Simulation summary

| crystal | space group | system | functional | result |
|---|---|---|---|---|
| In3GeO6 | No. 148 | - | r²SCAN | density 6.68 g/cm³; energy above competing phases 123 meV/atom; cohesive energy 4.49 eV/atom |
| HfZr | P-6m2 | (0001) surface, sites: 1 | RPA, on RPBE's structures | adsorption energy of CO in the RPA -2.79 eV |